Computed values

* Fe4Co3 in R-3m, (0001) surface, 11.3 Å film: PBEsol specific surface energy 2.81 J/m²
* tetragonal Sc4ZrAg5 in #123, (110) facet, slab thickness = 4.7 Å: r2SCAN N(E) within ~0.2 eV of EF 1.371 states/eV per atom
* rhombohedral CaGe2As2 in #166, 2D slab, 3 monolayers: HSEsol (remark: doubtful: the gap is so narrow that the bands may be crossed or inverted) calculated energy band gap 0.10 eV
* rhombohedral Mg2Ga in #155, (10-10) facet, slab thickness = 9.2 Å: PBEsol N(E) within ~0.2 eV of EF 0.396 states/eV per atom
* rhombohedral Cs5CuBi2 in #166: r2SCAN+rVV10 average volume per atom 44.9 Å3/atom
* MnAu4Zn3 in P4/mmm: PBEsol+DMFT (remark: not the ground state) largest paramagnetic-state d-shell local moment at long times 3.824 μB, largest instantaneous d-shell moment m_inst 3.909 μB
* tetragonal Sr2CaZn3Sn4 in #115, neutral Sr vacancy (V_Sr), supercell of 30 atoms: r2SCAN N(E) within ~0.4 eV of EF 0.331 states/eV per atom
* rhombohedral lanthanum aluminium oxide in #167, Ru substitutional on Al (Ru_Al), site fraction 1/8: PBEsol total spin moment ms of the cell 1 μB, max. atomic spin moment ms 0.609 μB
* monoclinic Sc4CN in #10, neutral Sc vacancy (V_Sc) (next to 1 C and 2 N), vs. pure elements, 24 atoms/cell: PBEsol E_f 3.21 eV
* monoclinic Ca2YPt9 in #12, Sr substitutional on Ca (Sr_Ca), site fraction 1/6: PET-OMat-S (machine-learned potential) substitutional energy 0.37 eV
* rhombohedral Cr2HfZrN4 in #160: HSE06 max. atomic spin moment ms 2.522 μB
* monoclinic In6GaBi2 in #12, (100) facet, slab thickness = 9.2 Å: LDA N(E) within ~0.2 eV of EF 0.524 states/eV per atom
* hexagonal Zr5Sb3Se in #193, neutral native Se interstitial (Se_i), supercell of 36 atoms: BLYP N(E) within ~0.4 eV of EF 0.592 states/eV per atom
* AgH3NBr in P21/m, (010) surface, 11.8 Å film: rev-vdW-DF2 electron affinity 2.97 eV
* YNb2Pd9 in P4/mmm, neutral Nb-on-Pd antisite (site 3 of 4), 24-atom cell, from the pure elements: r2SCAN E_f -0.02 eV
* SrInP, (100)-cut slab, thickness: approx. 7 Å, indexing: ordered cell, substitution: Ba for outermost Sr: HSE06 calculated energy band gap 0.00 eV
* monoclinic Cs2BeO2 in #12, neutral Cs vacancy (V_Cs) (5-fold site), supercell of 30 atoms: r2SCAN+rVV10 total spin moment ms of the cell 1 μB, max. atomic spin moment ms 0.249 μB
* cubic CaAgZn4 in #216, neutral Ca on the Ag site (Ca_Ag), supercell of 24 atoms: r2SCAN-L N(E) within ~0.4 eV of EF 0.368 states/eV per atom
* EuTiO3Cl, (100)-cut slab, around 9 angstroms thick, outermost oxygen swapped out for selenium: r2SCAN max. atomic spin moment ms 6.284 μB
* tetragonal Zr4CoPt in #124: PET-OMat-S (machine-learned potential) VRH shear modulus G 29.54 GPa, Young's modulus (Voigt–Reuss–Hill average) 81.87 GPa, C11 172.5 GPa, C12 134.0 GPa, C13 72.17 GPa, C33 179.3 GPa
* RbIrTe2 in R-3m, (11-20) surface, 10.3 Å film: SCAN electron affinity 3.05 eV
* tetragonal YMnPt6 in #123, neutral H interstitial (H_i), supercell of 32 atoms: r2SCAN N(E) within ~0.4 eV of EF 0.635 states/eV per atom, spin polarization near the Fermi level 8.86 %, total spin moment ms of the cell 18.29 μB, max. atomic spin moment ms 4.095 μB
* ScPd14Zn in P4/mmm, neutral Pd vacancy (site 3 of 5), 32-atom cell, from the pure elements: MS-PBEl (remark: doubtful: it includes the strain energy of another functional's geometry) E_f 1.61 eV
* monoclinic TiCoSi in #11, (010) facet, slab thickness = 3.6 Å: PBEsol magnetization M 0.08 μB per atom